K2AgZnF6 [P4/mmm]; r2SCAN; mass density: 4.09 g/cm3; decomposition energy ΔEd (compound minus competing phases): 17 meV atom⁻¹; E_coh per atom: 3.55 eV/atom; density of states at the Fermi energy: 0.09 per eV per atom
cesium mercury iodide (Cs₂HgI₄) [#11]; r2SCAN; mass density: 4.58 g/cm3; decomposition energy ΔEd (compound minus competing phases): -7 meV atom⁻¹; E_coh per atom: 2.19 eV/atom
Ga [Cmce]; r2SCAN; mass density: 6.03 g/cm3; decomposition energy ΔEd (compound minus competing phases): 0 meV atom⁻¹; E_coh per atom: 2.84 eV/atom; density of states at the Fermi energy: 0.16 per eV per atom; vs measured: density = 5.9 g/cm³ (298 K, rounded value), cohesive energy = 64.9 kcal/mol (pseudotetragonal, heat of sublimation)
Th2IrSi3 [P6/mmm]; r2SCAN; mass density: 9.90 g/cm3; E_coh per atom: 6.50 eV/atom; density of states at the Fermi energy: 0.32 per eV per atom
KSrCuWO₆ [#216]; r2SCAN; mass density: 6.58 g/cm3; decomposition energy ΔEd (compound minus competing phases): 117 meV atom⁻¹; E_coh per atom: 5.25 eV/atom
barium copper oxide (Ba₃Cu₅O₁₀) [#2]; r2SCAN; mass density: 5.32 g/cm3; decomposition energy ΔEd (compound minus competing phases): -16 meV atom⁻¹; E_coh per atom: 4.54 eV/atom; density of states at the Fermi energy: 0.13 per eV per atom
MgCuGa intermetallic [#216]; r2SCAN; mass density: 5.03 g/cm3; E_coh per atom: 2.90 eV/atom; density of states at the Fermi energy: 0.38 per eV per atom
WOCl₃ [#5]; r2SCAN+U+rVV10; mass density: 4.01 g/cm3; decomposition energy ΔEd (compound minus competing phases): 40 meV atom⁻¹